First-principles data

K3SbS4 (space group Cmc21) by revPBE+D3 (remark: the highest polar mode's) → TO phonon frequency at Γ 363 cm⁻¹